Computed values

formula & symmetry & measured & functional & density [g/cm³] & mean distance to the nearest neighbour [Å] & lattice constant a [Å] & lattice constant c [Å] & shortest distance from Fe to another atom [Å] \\
\hline
Fe1 La1 O3 & R$\bar{3}$c, #167 & Fe1 La1 O3 (perovskite, Pnma): density = 6.631 g/cm³ (from unit-cell volume) & PBEsol & 7.213 & 2.035 & 5.439 & 13.09 & 1.931 \\